{"formula": "Mo(acac)3* -> Mo(CH₃C(O)CC(CH₃)O)(acac)2* + H* on Mo(110), Si precoverage 11.4 per nm²", "case": "1.75 nm² cell, acac: acetylacetonate", "xc": "harmonic transition-state theory on optB88-vdW//rev-vdW-DF2", "remark": "the same calculation in rev-vdW-DF2 missed its lab check on clean surfaces' barriers; may be too fast, as any rise to the separated fragments isn't counted", "log10(kf/s⁻¹) at 200 °C": 6.2, "log10(kf/s⁻¹) at 300 °C": 7.4, "log10(kf/s⁻¹) at 400 °C": 8.3, "log10 of the reaction probability per gas-surface collision at 300 °C": -0.1}
{"formula": "reaction Ir(C2H4)2(acac)* → Ir(C2H4)2* + acac* on Ir(111) precovered with 5.6 CO per nm²", "case": "1.61 nm² cell, acac: acetylacetonate", "xc": "harmonic transition-state theory on r²SCAN+rVV10//rev-vdW-DF2", "remark": "the same calculation in rev-vdW-DF2 missed its lab check on clean surfaces' barriers; DFT didn't follow the whole path; may be too fast, as any rise to the separated fragments isn't counted", "log10(kf/s⁻¹) at 200 °C": 6.2, "log10(kf/s⁻¹) at 300 °C": 7.4, "log10(kf/s⁻¹) at 400 °C": 8.2, "common logarithm of the reaction probability per surface collision from the gas phase at 300 °C, layer blocking not included": 0.0}
{"formula": "surface reaction Al(CH₃)₂Cl(ads) → Al(CH₃)₂(ads) + Cl(ads) on Al/Ni-terminated NiAl(110) initially covered with CH₂CHCH₂ at 3.2 per nm²", "case": "0.94 nm² cell", "xc": "harmonic transition-state theory on RPBE//rev-vdW-DF2", "remark": "the saddle has no imaginary mode on a rigid slab; may be too fast, as any rise to the separated fragments isn't counted; the reactant is unbound in this method, so this means little", "log10(kf/s⁻¹) at 200 °C": 5.4, "log10(kf/s⁻¹) at 300 °C": 6.7, "log10(kf/s⁻¹) at 400 °C": 7.6}
{"formula": "reaction H₂* → 2 H* on Ru(10-15) precovered with 2.4 PhEt per nm²", "case": "1.69 nm² cell, PhEt: ethylbenzene", "xc": "harmonic transition-state theory on RPBE//rev-vdW-DF2", "remark": "an adsorbed state may be short-lived; it may split as it lands; getting through the layer probably has a higher barrier; no saddle, as the path falls straight to the products", "log10(kf/s⁻¹) at 200 °C": 13.0, "log10(kf/s⁻¹) at 300 °C": 12.9, "log10(kf/s⁻¹) at 400 °C": 12.6}